gas-phase dissociative ionization e⁻ + Pt(CO)2(SMe2) → Pt(CO)(SMe2)⁺ + CO + 2 e⁻ by r²SCAN-D4//ωB97X-D3(BJ) (remark: not checked against measurements) -> thermochemical reaction threshold ΔE(0 K) 9.05 eV